rutile TiO₂, Pt substituting for Ti (Pt_Ti), net spin moment: 0 μB for charge 0, 1 μB for charge -1 | HSE06 (remark: depends on the cell's size; from an extrapolated curve; such values missed their lab check) | relaxation energy (charge -1, from the geometry of charge 0): 0.60 eV | Huang Rhys factor (charge -1, from the geometry of charge 0): 16
β-Ga₂O₃, H–O complex (Hᵢ–Oᵢ), net spin moment: 0 μB for charge +1, 1 μB for charge 0 | HSE06 (remark: a lower electronic state was found; one charge is never the lowest (negative U); such values missed their lab check) | relaxation energy (charge +1, from the geometry of charge 0): 3.17 eV
wurtzite GaN in P6₃mc, No. 186, Be–Mg complex (Be_Ga–Mg_Ga), net spin moment: 0 μB for charge 0, 1 μB for charge -1 | DD-r²SCAN (remark: one charge is never the lowest (negative U); the spin is unsure; such values missed their lab check) | relaxation energy (charge -1, from the geometry of charge 0): 3.50 eV
cubic diamond (C), substitutional Se atom (Se_C), net spin moment: 0 μB for charge +2, 1 μB for charge +1 | r²SCAN (remark: such values missed their lab check) | relaxation energy (charge +2, from the geometry of charge +1): 0.63 eV | Huang Rhys factor (charge +2, from the geometry of charge +1): 13 | effective phonon energy (charge +2, along the +2/+1 configuration coordinate): 49 meV | relaxation energy (charge +1, from the geometry of charge +2): 0.48 eV | Huang Rhys factor (charge +1, from the geometry of charge +2): 9.9 | effective phonon energy (charge +1, along the +2/+1 configuration coordinate): 48 meV
wurtzite AlN in P6₃mc, No. 186, C–vacancy complex (C_N–V_Al), net spin moment: 0 μB for charge -2, 1 μB for charge -3, metastable defect configuration for charge -2 | DD-r²SCAN (remark: a lower electronic state was found; the pair isn't bound at some charges; such values missed their lab check) | relaxation energy (charge -2, from the geometry of charge -3): 0.67 eV | Huang Rhys factor (charge -2, from the geometry of charge -3): 12 | effective phonon energy (charge -2, along the -2/-3 configuration coordinate): 48 meV | relaxation energy (charge -3, from the geometry of charge -2): 0.70 eV | Huang Rhys factor (charge -3, from the geometry of charge -2): 12 | effective phonon energy (charge -3, along the -2/-3 configuration coordinate): 49 meV
monoclinic ZrO₂ in P2₁/c, No. 14, Cl substituting for O (Cl_O), oxygen site having 3 zirconium neighbours, mean distance 2.09 Å, excess of spin-up over spin-down worth 0 μB at charge +3 and 1 μB at charge +2, charge +2 relaxed to a metastable form | r²SCAN (remark: it has rearranged away from the named sites; the same atoms are lower as another defect; one charge is never the lowest (negative U); one charge would lose its carrier to a band; such values missed their lab check) | relaxation energy (charge +2, from the geometry of charge +3): 3.23 eV
zinc-blende GaAs, N interstitial (Nᵢ), net spin moment: 1 μB for charge 0, 0 μB for charge -1 | HSE06 (remark: such values missed their lab check) | relaxation energy (charge 0, from the geometry of charge -1): 0.38 eV | Huang Rhys factor (charge 0, from the geometry of charge -1): 40 | effective phonon energy (charge 0, along the 0/-1 configuration coordinate): 9 meV | relaxation energy (charge -1, from the geometry of charge 0): 0.45 eV | Huang Rhys factor (charge -1, from the geometry of charge 0): 27 | effective phonon energy (charge -1, along the 0/-1 configuration coordinate): 17 meV
4H-SiC, vacancy–F complex (V_Si–Fᵢ), at a cubic (k) Si lattice site, total spin moment 1 μB in the -2 charge state and 0 μB in the -3 charge state | DD-r²SCAN (remark: such values missed their lab check) | relaxation energy (charge -2, from the geometry of charge -3): 0.44 eV | Huang Rhys factor (charge -2, from the geometry of charge -3): 8.4 | effective phonon energy (charge -2, along the -2/-3 configuration coordinate): 46 meV | relaxation energy (charge -3, from the geometry of charge -2): 0.47 eV | Huang Rhys factor (charge -3, from the geometry of charge -2): 8.9 | effective phonon energy (charge -3, along the -2/-3 configuration coordinate): 47 meV
wurtzite ZnO in P63mc, Mo on Zn's site, net spin 1 μB at charge +3 and 2 μB at charge +2 | r²SCAN (remark: such values missed their lab check) | relaxation energy (charge +3, from the geometry of charge +2): 0.85 eV | Huang Rhys factor (charge +3, from the geometry of charge +2): 25 | effective phonon energy (charge +3, along the +3/+2 configuration coordinate): 29 meV | effective phonon energy (charge +2, along the +3/+2 configuration coordinate): 30 meV
cubic Y₂O₃, Zn substituting for Y (Zn_Y), on Y bonded to 6 O at 2.28 Å on average, magnetization 1 μB per cell at charge 0 and 0 μB per cell at charge -1 | HISS (remark: the same atoms are lower as another defect; such values missed their lab check) | relaxation energy (charge 0, from the geometry of charge -1): 1.28 eV | Huang Rhys factor (charge 0, from the geometry of charge -1): 34 | effective phonon energy (charge 0, along the 0/-1 configuration coordinate): 33 meV | relaxation energy (charge -1, from the geometry of charge 0): 1.38 eV | Huang Rhys factor (charge -1, from the geometry of charge 0): 35 | effective phonon energy (charge -1, along the 0/-1 configuration coordinate): 35 meV
InGaZnO₄ in P2/m, No. 10, F–F complex (Fᵢ–Fᵢ), no cation disorder, net spin moment 1 μB in charge state -1 and 0 μB in charge state -2, charge state -2 being a metastable configuration | HSE06 (remark: one charge is never the lowest (negative U); such values missed their lab check) | relaxation energy (charge -1, from the geometry of charge -2): 1.05 eV | Huang Rhys factor (charge -1, from the geometry of charge -2): 30 | effective phonon energy (charge -1, along the -1/-2 configuration coordinate): 30 meV | relaxation energy (charge -2, from the geometry of charge -1): 1.24 eV | Huang Rhys factor (charge -2, from the geometry of charge -1): 34 | effective phonon energy (charge -2, along the -1/-2 configuration coordinate): 33 meV
zinc-blende BN, Mn substituting for B (Mn_B), net spin moment: 1 μB for charge +1, 2 μB for charge 0, metastable defect configuration for charge 0 | DD-r²SCAN (remark: a lower electronic state was found; such values missed their lab check) | relaxation energy (charge +1, from the geometry of charge 0): 0.73 eV | Huang Rhys factor (charge +1, from the geometry of charge 0): 11 | effective phonon energy (charge +1, along the +1/0 configuration coordinate): 55 meV | relaxation energy (charge 0, from the geometry of charge +1): 0.69 eV | Huang Rhys factor (charge 0, from the geometry of charge +1): 11 | effective phonon energy (charge 0, along the +1/0 configuration coordinate): 54 meV
hexagonal La₂O₃, F substituting for O (F_O), on O bonded to 6 La at 2.73 Å on average, magnetization 0 μB per cell at charge +1 and 1 μB per cell at charge 0 | HISS (remark: from an extrapolated curve; such values missed their lab check) | relaxation energy (charge 0, from the geometry of charge +1): 0.87 eV | Huang Rhys factor (charge 0, from the geometry of charge +1): 25
beta-Si₃N₄, P–O complex (P_Si–Oᵢ), net spin moment: 1 μB for charge 0, 0 μB for charge -1 | DD-r²SCAN (remark: it has rearranged away from the named sites; such values missed their lab check) | relaxation energy (charge 0, from the geometry of charge -1): 0.95 eV | Huang Rhys factor (charge 0, from the geometry of charge -1): 12 | effective phonon energy (charge 0, along the 0/-1 configuration coordinate): 70 meV | relaxation energy (charge -1, from the geometry of charge 0): 1.01 eV | Huang Rhys factor (charge -1, from the geometry of charge 0): 12 | effective phonon energy (charge -1, along the 0/-1 configuration coordinate): 78 meV
monoclinic HfO₂, Fe interstitial (Feᵢ), net spin moment: 2 μB for charge 0, 1 μB for charge -1 | r²SCAN (remark: from an extrapolated curve; such values missed their lab check) | relaxation energy (charge -1, from the geometry of charge 0): 1.16 eV | Huang Rhys factor (charge -1, from the geometry of charge 0): 40
rutile GeO₂ in P4₂/mnm, No. 136, vanadium substituting for Ge, net spin moment: 1 μB for charge 0, 2 μB for charge -1 | HSE06 (remark: such values missed their lab check) | relaxation energy (charge 0, from the geometry of charge -1): 0.89 eV | Huang Rhys factor (charge 0, from the geometry of charge -1): 11 | effective phonon energy (charge 0, along the 0/-1 configuration coordinate): 80 meV | relaxation energy (charge -1, from the geometry of charge 0): 0.89 eV | Huang Rhys factor (charge -1, from the geometry of charge 0): 11 | effective phonon energy (charge -1, along the 0/-1 configuration coordinate): 79 meV
zinc-blende CdTe in F-43m, No. 216, Sb substituting for Cd (Sb_Cd), net spin moment: 0 μB for charge +1, 1 μB for charge 0 | HISS (remark: from an extrapolated curve; such values missed their lab check) | relaxation energy (charge 0, from the geometry of charge +1): 0.79 eV
diamond cubic Si in Fd-3m, No. 227, Al–N complex (Al_Si–N_Si), net spin moment: 0 μB for charge 0, 1 μB for charge -1 | HISS (remark: such values missed their lab check) | relaxation energy (charge 0, from the geometry of charge -1): 0.78 eV | relaxation energy (charge -1, from the geometry of charge 0): 0.37 eV
bixbyite In2O3 in Ia-3, Zn on In's site, on the In site with 6 O neighbours at a mean 2.19 Å, net spin 1 μB at charge 0 and 0 μB at charge -1, in a metastable form at charge 0 | HSE06 (remark: the same atoms are lower as another defect; such values missed their lab check) | relaxation energy (charge 0, from the geometry of charge -1): 0.58 eV | Huang Rhys factor (charge 0, from the geometry of charge -1): 17 | effective phonon energy (charge 0, along the 0/-1 configuration coordinate): 25 meV | relaxation energy (charge -1, from the geometry of charge 0): 1.10 eV | Huang Rhys factor (charge -1, from the geometry of charge 0): 28 | effective phonon energy (charge -1, along the 0/-1 configuration coordinate): 36 meV
zinc-blende SiGe, H–O complex (Hᵢ–Oᵢ), ordered alloy, total magnetic moment 0 μB for q = +1 and 1 μB for q = 0, metastable configuration for q = +1 | HSE06 (remark: one charge is never the lowest (negative U); such values missed their lab check) | relaxation energy (charge +1, from the geometry of charge 0): 0.36 eV | Huang Rhys factor (charge +1, from the geometry of charge 0): 19 | effective phonon energy (charge +1, along the +1/0 configuration coordinate): 19 meV | relaxation energy (charge 0, from the geometry of charge +1): 0.48 eV | Huang Rhys factor (charge 0, from the geometry of charge +1): 26 | effective phonon energy (charge 0, along the +1/0 configuration coordinate): 19 meV
alpha-quartz SiO₂, N–F complex (N_O–Fᵢ), net spin moment: 0 μB for charge 0, 1 μB for charge -1 | HSE06 (remark: a lower electronic state was found; such values missed their lab check) | relaxation energy (charge 0, from the geometry of charge -1): 3.64 eV
zinc-blende GaP in F-43m, No. 216, Pd substituting for Ga (Pd_Ga), net spin moment: 2 μB for charge -1, 1 μB for charge -2 | r²SCAN (remark: the spin is unsure; such values missed their lab check) | relaxation energy (charge -1, from the geometry of charge -2): 0.16 eV | Huang Rhys factor (charge -1, from the geometry of charge -2): 9.4 | effective phonon energy (charge -1, along the -1/-2 configuration coordinate): 16 meV | relaxation energy (charge -2, from the geometry of charge -1): 0.15 eV | Huang Rhys factor (charge -2, from the geometry of charge -1): 9.0 | effective phonon energy (charge -2, along the -1/-2 configuration coordinate): 15 meV
HfZrO₄ in Pc, No. 7, La substituting for Hf (La_Hf), net spin moment: 1 μB for charge 0, 0 μB for charge -1 | HISS (remark: the same atoms are lower as another defect; such values missed their lab check) | relaxation energy (charge 0, from the geometry of charge -1): 1.28 eV | Huang Rhys factor (charge 0, from the geometry of charge -1): 39 | effective phonon energy (charge 0, along the 0/-1 configuration coordinate): 28 meV | relaxation energy (charge -1, from the geometry of charge 0): 1.48 eV | Huang Rhys factor (charge -1, from the geometry of charge 0): 44 | effective phonon energy (charge -1, along the 0/-1 configuration coordinate): 30 meV
α-Ge, P–P complex (P_Ge–P_Ge), net spin moment: 0 μB for charge +2, 1 μB for charge +1 | r²SCAN (remark: the pair isn't bound at some charges; one charge would lose its carrier to a band; such values missed their lab check) | relaxation energy (charge +2, from the geometry of charge +1): 0.33 eV | Huang Rhys factor (charge +2, from the geometry of charge +1): 17 | effective phonon energy (charge +2, along the +2/+1 configuration coordinate): 20 meV | effective phonon energy (charge +1, along the +2/+1 configuration coordinate): 15 meV